Relaxed structures from a DFT study of these cases:
- bis(ethylcyclopentadienyl)ruthenium adsorbed on a disordered RuO2 layer on Ru(0001), with 3.8 OH per nm² (a model of ruthenium's native oxide)
- the reaction Ru(EtCp)2 → C14H17Ru* + H* (by C-H scission; Ru(EtCp)2 = bis(ethylcyclopentadienyl)ruthenium) on a disordered RuO2 layer on Ru(0001), with 3.8 OH per nm² (a model of ruthenium's native oxide)
- the reaction Ru(EtCp)2 → Ru(EtCp)* + EtCp* (Ru(EtCp)2 = bis(ethylcyclopentadienyl)ruthenium) on a disordered RuO2 layer on Ru(0001), with 3.8 OH per nm² (a model of ruthenium's native oxide)
- the reaction O-H* + Ru(EtCp)2 → O-Ru(EtCp)* + EtCpH (Ru(EtCp)2 = bis(ethylcyclopentadienyl)ruthenium) on a disordered RuO2 layer on Ru(0001), with 3.8 OH per nm² (a model of ruthenium's native oxide)

They can include metastable forms and reference structures, such as a clean host or a free molecule. Learned potentials proposed many of the starting structures, and made any amorphous part.

A slab (C14H24O35Ru92, net moment 0.6 μB), relaxed in r2SCAN+rVV10 with the first 25 atoms held:
165
Lattice="13.485 0 0 -6.7425 11.6784 0 0 0 32.5" pbc="T T F"
Ru 1.348 0.779 6
Ru 4.045 0.779 6
Ru 6.742 0.779 6
Ru 9.439 0.779 6
Ru 12.136 0.779 6
Ru 0 3.114 6
Ru 2.697 3.114 6
Ru 5.394 3.114 6
Ru 8.091 3.114 6
Ru 10.788 3.114 6
Ru -1.349 5.45 6
Ru 1.348 5.45 6
Ru 4.045 5.45 6
Ru 6.742 5.45 6
Ru 9.439 5.45 6
Ru -2.697 7.786 6
Ru 0 7.786 6
Ru 2.697 7.786 6
Ru 5.394 7.786 6
Ru 8.091 7.786 6
Ru -4.046 10.121 6
Ru -1.349 10.121 6
Ru 1.348 10.121 6
Ru 4.045 10.121 6
Ru 6.742 10.121 6
Ru 5.385 1.563 8.031
Ru -1.362 3.9 8.049
Ru 1.338 3.908 8.025
Ru 4.037 3.9 8.037
Ru 9.43 3.879 8.016
Ru -2.678 6.226 8.024
Ru -0.013 6.244 8.048
Ru 2.724 6.227 8.05
Ru -4.042 8.545 8.041
Ru 1.351 8.57 8.03
Ru 6.746 8.556 8.018
Ru -5.375 10.917 8.041
Ru -2.7 10.887 8.04
Ru 0.005 1.533 8.062
Ru 8.096 1.55 8.066
Ru 10.779 1.547 8.07
Ru 2.665 1.561 8.068
Ru 6.743 3.881 8.062
Ru 5.409 6.208 8.075
Ru 8.074 6.239 8.054
Ru -1.341 8.567 8.055
Ru 4.076 8.59 8.068
Ru -0.002 10.891 8.062
Ru 2.712 10.89 8.102
Ru 5.388 10.914 8.069
Ru 9.436 5.421 10.033
Ru 6.68 0.758 10.111
Ru 4.028 0.875 10.102
Ru 5.393 3.085 10.111
Ru 8.09 3.055 10.118
Ru 10.744 3.099 10.054
Ru -0.037 3.179 10.056
Ru 2.587 3.154 10.118
Ru 6.776 5.366 10.145
Ru 1.358 5.531 10.06
Ru -2.682 7.743 10.091
Ru 5.437 7.699 10.147
Ru 0.01 7.795 10.136
Ru 2.759 7.796 10.076
Ru 8.169 7.782 10.134
Ru -3.999 10.073 10.102
Ru 6.817 10.244 10.059
Ru 1.307 0.829 10.226
Ru 12.161 0.803 10.17
Ru 9.427 0.856 10.199
Ru -1.295 5.437 10.182
Ru 4.098 5.459 10.159
Ru 1.25 10.03 10.15
Ru -1.303 10.115 10.166
Ru 4.252 10.057 10.282
O 2.596 10.795 11.387
O -0.662 4.18 11.743
O -2.678 9.933 11.825
O 9.498 5.112 11.947
O 6.537 0.614 12.044
O 3.989 1.327 11.98
O 8.819 2.211 11.975
O 2.984 8.075 12.019
O 2.193 3.442 12.103
O 1.325 5.993 12.065
O 5.707 7.406 12.07
O 8.443 7.68 12.149
O 11.865 1.122 12.2
O 5.08 9.979 12.223
O 1.283 1.04 12.261
Ru 4.075 3.297 12.313
O 6.883 4.85 12.28
Ru 6.825 8.957 12.251
Ru -3.921 11.521 12.338
O 4.161 5.324 12.359
Ru 6.519 11.386 12.376
Ru 6.814 2.512 12.48
Ru -2.978 8.07 12.613
Ru -2.167 5.473 12.702
Ru -0.142 7.416 12.657
Ru 1.684 9.44 12.688
Ru -0.8 10.505 12.795
O -5.398 10.284 12.909
Ru 0.787 4.391 13.12
Ru 8.271 5.888 13.257
Ru 2.841 6.598 13.302
O 10.969 3.689 13.372
Ru 5.805 6.05 13.462
O -1.357 8.676 13.47
O 5.25 2.769 13.625
O -0.518 5.782 13.737
Ru 12.043 2.079 13.83
Ru 9.266 2.792 13.79
O -3.361 6.564 13.798
O 0.743 10.609 13.841
O 1.379 7.874 13.856
O -2.461 11.274 13.878
H 4.52 0.499 14.145
H 7.677 0.795 14.133
O 0.038 3.044 14.216
O 7.585 1.764 14.257
O 4.31 6.96 14.335
O 12.916 0.316 14.367
O 8.394 4.307 14.392
O 2.287 4.957 14.447
O 7.207 6.979 14.437
H 3.532 9.548 14.428
H 5.531 3.853 14.702
O 10.479 1.857 14.845
H 5.533 11.409 14.802
O 5.858 4.717 15.088
H 6.817 4.538 15.223
H 5.956 8.671 15.231
H 1.91 5.213 15.299
C 4.048 9.867 15.324
C 5.344 9.407 15.735
H -5.295 10.497 15.896
C 3.585 10.813 16.293
H 2.644 11.34 16.263
H 1.638 7.255 16.363
H 4.046 6.036 16.648
H 1.058 0.188 16.927
C -5.407 10.811 16.936
C 5.693 10.075 16.954
H 6.556 6.714 17.248
C 2.315 7.347 17.202
Ru 3.871 8.869 17.229
C 4.599 10.935 17.293
C 3.584 6.705 17.358
H -4.439 10.708 17.43
C 7.012 9.968 17.645
H 7.329 8.921 17.66
H 6.014 5.132 17.788
C 6.422 6.083 18.13
H 4.554 11.571 18.165
C 2.112 8.201 18.33
H 1.251 8.827 18.503
H 7.403 5.89 18.567
C 4.178 7.162 18.578
H 6.907 10.287 18.686
C 5.498 6.741 19.146
C 3.262 8.09 19.172
H 5.981 7.617 19.589
H 5.315 6.047 19.976
H 3.421 8.619 20.1

A slab (H6O35Ru91, net moment 0.2 μB), relaxed in r2SCAN+rVV10 with the first 25 atoms held:
132
Lattice="13.485 0 0 -6.7425 11.6784 0 0 0 32.5" pbc="T T F"
Ru 1.348 0.779 6
Ru 4.045 0.779 6
Ru 6.742 0.779 6
Ru 9.439 0.779 6
Ru 12.136 0.779 6
Ru 0 3.114 6
Ru 2.697 3.114 6
Ru 5.394 3.114 6
Ru 8.091 3.114 6
Ru 10.788 3.114 6
Ru -1.349 5.45 6
Ru 1.348 5.45 6
Ru 4.045 5.45 6
Ru 6.742 5.45 6
Ru 9.439 5.45 6
Ru -2.697 7.786 6
Ru 0 7.786 6
Ru 2.697 7.786 6
Ru 5.394 7.786 6
Ru 8.091 7.786 6
Ru -4.046 10.121 6
Ru -1.349 10.121 6
Ru 1.348 10.121 6
Ru 4.045 10.121 6
Ru 6.742 10.121 6
Ru 5.385 1.562 8.03
Ru -1.36 3.9 8.049
Ru 1.338 3.909 8.025
Ru 4.037 3.902 8.038
Ru 9.43 3.88 8.016
Ru -2.678 6.225 8.025
Ru -0.013 6.244 8.049
Ru 2.724 6.227 8.049
Ru -4.041 8.545 8.041
Ru 1.351 8.569 8.029
Ru 6.747 8.555 8.018
Ru -5.375 10.917 8.04
Ru -2.701 10.888 8.039
Ru 0.006 1.533 8.061
Ru 10.778 1.547 8.07
Ru 2.665 1.561 8.069
Ru 8.096 1.55 8.067
Ru 6.743 3.881 8.062
Ru 5.41 6.208 8.076
Ru 8.074 6.237 8.054
Ru -1.34 8.568 8.055
Ru 4.077 8.59 8.067
Ru -0.003 10.892 8.061
Ru 2.712 10.89 8.102
Ru 5.388 10.913 8.067
Ru 9.436 5.42 10.035
Ru 6.679 0.759 10.109
Ru 4.028 0.878 10.104
Ru 5.386 3.087 10.109
Ru 8.093 3.058 10.119
Ru 10.744 3.098 10.054
Ru -0.034 3.178 10.057
Ru 2.589 3.156 10.117
Ru 6.776 5.366 10.147
Ru 1.361 5.532 10.061
Ru -2.68 7.741 10.091
Ru 5.438 7.7 10.146
Ru 0.013 7.796 10.137
Ru 2.76 7.796 10.075
Ru 8.17 7.78 10.131
Ru 1.249 10.03 10.148
Ru -4 10.07 10.102
Ru 6.815 10.247 10.056
Ru 1.304 0.83 10.234
Ru 12.158 0.805 10.167
Ru 9.425 0.857 10.198
Ru -1.293 5.436 10.184
Ru 4.098 5.461 10.16
Ru -1.304 10.118 10.166
Ru 4.251 10.057 10.28
O 2.598 10.795 11.382
O -0.659 4.175 11.741
O -2.689 9.939 11.817
O 9.492 5.106 11.949
O 6.536 0.629 12.042
O 3.986 1.337 11.982
O 8.818 2.218 11.975
O 2.986 8.079 12.016
O 2.202 3.435 12.1
O 1.338 5.982 12.07
O 5.706 7.405 12.068
O 8.443 7.68 12.144
O 11.863 1.113 12.191
Ru 6.825 8.954 12.249
O 5.081 9.98 12.228
O 1.278 1.044 12.269
Ru 4.078 3.3 12.326
O 6.877 4.851 12.289
Ru -3.922 11.529 12.336
O 4.159 5.331 12.368
Ru 6.52 11.383 12.37
Ru 6.813 2.529 12.485
Ru -2.983 8.077 12.61
Ru -2.171 5.47 12.696
Ru -0.129 7.403 12.654
Ru 1.683 9.44 12.682
Ru -0.799 10.519 12.788
O -5.396 10.284 12.898
Ru 0.78 4.384 13.124
Ru 8.267 5.892 13.256
Ru 2.846 6.614 13.31
O 10.973 3.679 13.363
O -1.349 8.678 13.436
Ru 5.805 6.063 13.474
O 5.26 2.799 13.632
O -0.523 5.766 13.735
Ru 12.021 2.057 13.832
Ru 9.265 2.8 13.791
O -3.359 6.567 13.79
O 0.745 10.616 13.824
O 1.379 7.883 13.853
O -2.461 11.264 13.872
H 7.671 0.814 14.149
H 4.511 0.476 14.183
O 0.04 3 14.182
O 7.579 1.785 14.256
O 4.307 6.982 14.346
O 12.838 0.248 14.376
O 8.402 4.318 14.394
O 2.268 4.976 14.445
O 7.206 7 14.416
H 5.532 3.887 14.764
H 5.414 11.363 14.766
O 10.463 1.865 14.861
O 5.863 4.755 15.119
H 6.817 4.576 15.269
H 1.893 5.247 15.293

A slab (C14H24O35Ru92, net moment 1.8 μB), relaxed in r2SCAN+rVV10 with the first 25 atoms held:
165
Lattice="13.485 0 0 -6.7425 11.6784 0 0 0 32.5" pbc="T T F"
Ru 1.348 0.779 6
Ru 4.045 0.779 6
Ru 6.742 0.779 6
Ru 9.44 0.779 6
Ru 12.136 0.779 6
Ru 0 3.114 6
Ru 2.697 3.114 6
Ru 5.394 3.114 6
Ru 8.091 3.114 6
Ru 10.788 3.114 6
Ru -1.348 5.45 6
Ru 1.348 5.45 6
Ru 4.045 5.45 6
Ru 6.742 5.45 6
Ru 9.44 5.45 6
Ru -2.697 7.786 6
Ru 0 7.786 6
Ru 2.697 7.786 6
Ru 5.394 7.786 6
Ru 8.091 7.786 6
Ru -4.045 10.121 6
Ru -1.348 10.121 6
Ru 1.348 10.121 6
Ru 4.045 10.121 6
Ru 6.742 10.121 6
Ru 5.388 1.562 8.025
Ru 1.338 3.903 8.027
Ru 4.036 3.899 8.04
Ru 9.433 3.88 8.016
Ru -2.68 6.226 8.022
Ru -0.016 6.244 8.036
Ru -4.043 8.544 8.039
Ru -1.345 8.568 8.046
Ru 1.356 8.567 8.039
Ru 6.745 8.555 8.022
Ru -5.375 10.917 8.04
Ru -2.701 10.887 8.034
Ru 0.007 1.537 8.071
Ru 8.099 1.549 8.064
Ru 10.781 1.546 8.073
Ru 2.661 1.564 8.069
Ru -1.361 3.897 8.055
Ru 6.746 3.883 8.057
Ru 2.73 6.234 8.055
Ru 5.409 6.209 8.08
Ru 8.074 6.238 8.053
Ru 4.078 8.588 8.072
Ru 0.002 10.892 8.06
Ru 2.714 10.887 8.105
Ru 5.392 10.914 8.068
Ru 9.443 5.426 10.033
Ru 1.344 5.529 10.035
Ru 6.686 0.757 10.101
Ru 4.033 0.874 10.086
Ru 5.418 3.078 10.104
Ru 8.093 3.056 10.114
Ru 10.744 3.096 10.057
Ru -0.036 3.194 10.076
Ru 2.587 3.166 10.129
Ru 6.778 5.362 10.145
Ru -2.688 7.745 10.081
Ru -0.015 7.798 10.115
Ru 2.779 7.788 10.102
Ru 8.167 7.783 10.129
Ru -3.991 10.069 10.099
Ru -1.298 10.121 10.146
Ru 6.818 10.254 10.064
Ru 12.159 0.813 10.175
Ru 9.43 0.851 10.2
Ru -1.306 5.44 10.165
Ru 4.104 5.454 10.167
Ru 5.433 7.694 10.163
Ru 1.252 10.028 10.152
Ru 1.304 0.837 10.256
Ru 4.255 10.055 10.283
O 2.616 10.774 11.386
O -0.587 4.286 11.783
O -2.693 9.903 11.821
O 9.519 5.142 11.95
O 6.579 0.596 12.027
O 3.979 1.336 11.952
O 8.82 2.216 11.961
O 1.193 6.105 12.008
O 2.237 3.487 12.107
O 5.693 7.41 12.088
O 8.453 7.676 12.144
O 2.997 7.961 12.077
O 11.889 1.122 12.198
O 5.088 9.986 12.239
O 1.293 1.061 12.283
Ru 4.113 3.299 12.295
O 6.892 4.847 12.273
Ru 6.828 8.951 12.254
Ru -3.923 11.517 12.312
O 4.163 5.304 12.401
Ru 6.535 11.389 12.378
Ru 6.823 2.494 12.484
Ru -2.984 8.055 12.62
Ru -2.142 5.522 12.718
Ru -0.259 7.512 12.688
Ru 1.72 9.381 12.678
Ru -0.777 10.443 12.748
O -5.384 10.279 12.926
Ru 0.86 4.562 13.161
O 10.972 3.704 13.319
Ru 8.273 5.893 13.26
Ru 2.671 6.457 13.259
Ru 5.806 6.022 13.453
O -1.426 8.729 13.594
O 5.236 2.707 13.652
H 4.723 0.649 13.77
Ru 12.032 2.118 13.804
Ru 9.278 2.805 13.779
O -0.535 5.85 13.808
O -3.382 6.566 13.834
O 1.313 7.848 13.847
O 0.784 10.582 13.796
O -2.295 11.393 13.815
O 0.111 3.024 14.047
H 7.729 0.777 14.107
O 7.61 1.738 14.269
O 12.836 0.27 14.418
O 8.376 4.304 14.401
O 4.295 6.992 14.438
O 7.192 6.966 14.431
O 2.28 4.919 14.636
H 2.871 1.737 14.684
H 5.517 3.815 14.668
H 5.328 11.424 14.688
O 10.51 1.939 14.887
H -3.635 9.763 14.913
H 6.83 4.483 15.148
O 5.86 4.672 15.079
H 4.217 6.592 15.313
H 1.808 5.277 15.399
H 5.243 0.957 15.646
C 2.712 1.79 15.751
H -1.002 9.953 15.767
H 0.54 1.438 15.921
H -1.756 7.525 15.855
C -3.784 9.823 15.979
H 7.494 10.061 16.148
H -0.071 7.764 16.295
C 1.476 1.661 16.411
C 4.939 1.232 16.649
C -1.098 7.967 16.603
C -5.033 9.983 16.64
C -1.315 9.484 16.701
C 3.742 1.957 16.769
C -2.751 9.776 16.962
Ru 2.893 0.072 17.071
H 6.742 1.994 17.4
H -0.701 9.889 17.509
H 6.567 0.273 17.643
H -1.288 7.481 17.563
C 6.019 1.214 17.669
C 1.691 1.788 17.821
C -4.777 10.059 18.048
C 3.065 1.998 18.066
C -3.367 9.945 18.244
H 0.922 1.711 18.575
H 5.665 1.4 18.682
H -5.518 10.185 18.823
H 3.536 2.125 19.027
H -2.851 9.944 19.192
